DFT results

* tetragonal K<sub>5</sub>CoO<sub>2</sub>Se in #123: r²SCAN+rVV10 shortest Co–O bond length 1.73 angstrom, shortest K–O bond length 2.61 angstrom, shortest K–Se bond length 3.48 angstrom
* Ca2Pd4GeSb3 in P-4m2: r2SCAN (remark: metallic, and in good metals electrons carry most of the heat) Pugh's ductility index (B/G) 6.26, longitudinal speed of sound 3.83 km/s, shear sound velocity 1.39 km/s, Debye-averaged speed of sound 1.58 km/s, T<sub>D</sub> 169 K, minimal lattice thermal conductivity (k<sub>min</sub>) 0.47 W/m-K
* orthorhombic YHf<sub>2</sub>Sn in #63: r2SCAN DOS at the Fermi level 0.54 per eV per atom
* rhombohedral Zn<sub>2</sub>(BO<sub>3</sub>)Cl in #167: r2SCAN electron occupation of the 3d subshell per zinc atom 9.9, occupied Zn 3d band centre relative to the VBM -4.17 eV, electron occupation of the 2p subshell per boron atom 1.0, occupied B 2p band centre relative to the VBM -4.40 eV, electron occupation of the 2p subshell per oxygen atom 5.2, occupied O 2p band centre relative to the VBM -3.06 eV
* tetragonal Sc<sub>5</sub>Zn<sub>2</sub>Sn in #140: r2SCAN reflectivity (450 nm) 44 %, reflectivity (550 nm) 41 %, reflectivity (633 nm) 44 %, reflectivity (650 nm) 47 %
* monoclinic Ag<sub>2</sub>CuZnF<sub>6</sub> in #14: r2SCAN Pugh's ductility index (B/G) 3.51, longitudinal speed of sound 4.24 km/s, shear sound velocity 1.93 km/s, Debye-averaged speed of sound 2.17 km/s, T<sub>D</sub> 279 K, minimal lattice thermal conductivity (k<sub>min</sub>) 0.84 W/m-K
* rhombohedral CaHfAs<sub>2</sub> in #166: r2SCAN elastic stiffness C11 151 GPa, elastic stiffness C12 37.3 GPa, elastic stiffness C13 48.7 GPa, elastic stiffness C33 136 GPa, elastic stiffness C44 64.8 GPa, elastic stiffness C14 19.5 GPa
* cubic SrScAu<sub>2</sub> in #225: r2SCAN reflectivity (450 nm) 43 %, reflectivity (550 nm) 48 %, reflectivity (633 nm) 53 %, reflectivity (650 nm) 54 %
* triclinic CsTl<sub>2</sub>NpCl<sub>8</sub> in #2: r²SCAN+rVV10 computed VBM–CBM gap 0.00 eV
* monoclinic La<sub>4</sub>Mg<sub>7</sub>Sn<sub>6</sub> in #12: r2SCAN shortest Mg–Sn bond length 2.79 angstrom, shortest La–Sn bond length 3.32 angstrom
* monoclinic RuSb<sub>4</sub> in #15, recoil-free γ-ray resonance absorption by antimony-121: r²SCAN+rVV10 mean isomer shift δ with respect to InSb -0.49 mm/s
* orthorhombic Ti<sub>6</sub>TaIr<sub>5</sub> in #71, recoil-free γ-ray resonance absorption by iridium-193: r2SCAN site-averaged isomer shift δ<sub>IS</sub> (rel. to Ir metal) 1.39 mm/s
* tetragonal Cd<sub>4</sub>MnTe<sub>4</sub>Se in #82: r²SCAN+rVV10 shifted to the HSE06 gap computed optical absorption onset relative to E<sub>g</sub> 0.03 eV, direct absorption onset at α = 10 μm⁻¹ 2.82 eV, α<sub>direct</sub> at λ = 589 nm 3.9 per μm, theoretical maximum power conversion efficiency of a 0.5 μm thick solar cell from direct absorption 24.7 %
* cubic VMnFeCo in #216: r2SCAN V 3d partial density of states at the Fermi level per eV per V atom 0.29, Mn 3d partial density of states at the Fermi level per eV per Mn atom 0.20, Fe 3d partial density of states at the Fermi level per eV per Fe atom 0.12, Co 3d partial density of states at the Fermi level per eV per Co atom 0.15
* Ra2MoF8 in C2/m: r²SCAN+U V<sub>zz</sub> at the Ra nucleus 26.9 ×10²¹ V/m², asymmetry parameter of the electric field gradient at Ra 0.10, V<sub>zz</sub> at the Mo nucleus -13.7 ×10²¹ V/m², asymmetry parameter of the electric field gradient at Mo 0.78, size of the Mo NMR quadrupolar coupling C<sub>Q</sub> 7.28 MHz, max. NQR freq. (Mo) 2.00 MHz
* RbBiCo2Cl8 in R-3: r²SCAN+U+rVV10 energy offset ΔE to the next same-spin valence band 0.06 eV